Calculated properties

compound & space group & system & method & remark & ΔE_sub [eV] \\
\hline
Sr2Rh4CuSb3 & C222 & Co substituting for Rh (site 1 of 3), 1 in 12 & MACE-MPA-0 (machine-learned potential) & - & 1.04 \\
HfV3Ga2N2 & P3m1 & P substituting for N (next to 3 Hf and 3 V), 1 in 8 & HSE06 & - & 1.77 \\
Cu3Au-type PtCu3 & - & Re atom occupying a Pt lattice site, 1 in every 8 substituted & HSE06 & - & 3.64 \\
VMo2CrN4 & P3m1 & Ta atom occupying a vanadium lattice site, 1 in every 4 substituted & HSE06 & doubtful: it includes the strain energy of another functional's geometry & -2.07 \\
CaNi2O5 & Pmmn & Cu substituting for Ni, 1 in 8 & PBEsol & doubtful & 0.57 \\
trirutile-type MgBi2O6 & - & Zr atom occupying a Bi lattice site, 1 in every 8 substituted & SevenNet-l3i5 (machine-learned potential) & - & -6.13 \\
NaAg2TlSe2 & P-3m1 & Br atom occupying a Se lattice site, 1 in every 18 substituted & HSE06 & doubtful: it includes the strain energy of another functional's geometry & 0.49 \\
TiZnIn2 & P4/mmm & Cu atom occupying a Zn lattice site, 1 in every 8 substituted & MACE-MPA-0 (machine-learned potential) & - & 0.00 \\
Ba5Sr2Ca5 & C2/m & La substituting for Sr, 1 in 6 & AM05 & doubtful: it includes the strain energy of another functional's geometry & 0.37 \\
NbPt2 & Immm & Ni atom occupying a Pt lattice site, 1 in every 18 substituted & optPBE-vdW & - & 0.66 \\
YCu3Ga2 & P6/mmm & Zn atom occupying a Ga lattice site, 1 in every 12 substituted & HSE06 & - & 0.32 \\
LaAuZn2In & I-4m2 & Mg atom occupying an In lattice site, 1 in every 5 substituted & PET-OMat-S (machine-learned potential) & - & 0.13 \\
Co2NiCuAl4 & Amm2 & In atom occupying an Al lattice site (site 1 of 2), 1 in every 16 substituted & GAM & - & 1.44 \\
Li2CdSiS4 & I-4 & In atom occupying a Si lattice site, 1 in every 4 substituted & r²SCAN & - & 2.20 \\
NbSe2 & P63/mmc & Ir substituting for Nb (site 2 of 2), 1 in 12 & MS-PBEl & doubtful: it includes the strain energy of another functional's geometry & 1.95 \\
Ru2FeAl & R-3m & Hf atom occupying a Fe lattice site, 1 in every 8 substituted & MACE-MPA-0 (machine-learned potential) & - & -2.17 \\
Nb3S4 & P-3m1 & Mo atom occupying a Nb lattice site (site 1 of 2), 1 in every 12 substituted & rVV10 & - & 1.31 \\
AuO & I41/a & S substituting for O, 1 in 16 & r²SCAN & - & 0.21 \\
AgNCO & P21/m & Ta atom occupying an Ag lattice site, 1 in every 8 substituted & r²SCAN & doubtful: it includes the strain energy of another functional's geometry & 2.34 \\
HfZrNb2N4 & P3m1 & Bi substituting for Nb (site 1 of 2), 1 in 8 & MACE-MPA-0 (machine-learned potential) & - & 6.19 \\
InGa2AlP4 & I-4 & Sn atom occupying an Al lattice site, 1 in every 5 substituted & PBEsol+D3(BJ) & doubtful: it includes the strain energy of another functional's geometry & 1.97 \\
titanite-type CaGe2O5 & C2/c & As atom occupying a Ge lattice site (6-fold site), 1 in every 8 substituted & HSE06 & doubtful: it includes the strain energy of another functional's geometry & 3.41 \\
TaWS4 & R3m & Bi atom occupying a S lattice site (site 4 of 4), 1 in every 16 substituted & mBEEF & doubtful: it includes the strain energy of another functional's geometry & 2.24 \\
BaMnRhP2 & I-4m2 & Re atom occupying a Mn lattice site, 1 in every 5 substituted & OFR2 & doubtful: it includes the strain energy of another functional's geometry & 0.28 \\
SbTe & P-3m1 & Fe atom occupying a Sb lattice site (site 2 of 3), 1 in every 24 substituted & PET-OMat-S (machine-learned potential) & doubtful: it includes the strain energy of another functional's geometry & 0.79 \\
CaZnO2 & P3121 & Ag atom occupying a Zn lattice site, 1 in every 9 substituted & HSE06 & doubtful: it includes the strain energy of another functional's geometry & 3.93 \\
TaSnS2Se2 & P-3m1 & N atom occupying a S lattice site, 1 in every 8 substituted & OFR2 & doubtful: it includes the strain energy of another functional's geometry & 2.08 \\
KCuS & Pnma & Cd atom occupying a Cu lattice site, 1 in every 8 substituted & LDA & doubtful: it includes the strain energy of another functional's geometry & 1.16 \\
rhombohedral lanthanum gallate & R-3c & Hg atom occupying a Ga lattice site, 1 in every 6 substituted & HSE06 & doubtful: it includes the strain energy of another functional's geometry & 7.40 \\
MgHgSi2P4 & I-4 & Cd substituting for Hg, 1 in 5 & PBEsol & - & -0.40 \\
BaSi6 & Cmcm & In substituting for Si (site 2 of 3), 1 in 36 & r²SCAN & - & 0.08 \\
Cd4HgSeTe4 & P1 & Zn atom occupying a Cd lattice site (site 4 of 4), 1 in every 12 substituted & MACE-MPA-0 (machine-learned potential) & - & 0.00 \\